Simulation summary

PBEsol gives the (100) surface plane of orthorhombic Ni4GeSi in Pmn21, #31 (7.5 Å film) a work function Φ of 5.01 eV. PBE gives the (100) surface of RhPd2 in C2/m (6.7 Å film) a work function Φ of 5.22 eV. LDA predicts that the (110) surface of ZrTi2N3 in I4/mmm (4.4 Å film) has a work function Φ of 2.85 eV. LDA predicts that the (11-20) surface plane of hexagonal HfMoN2 in P-6m2, #187 (7.4 Å film) has a work function Φ of 3.93 eV.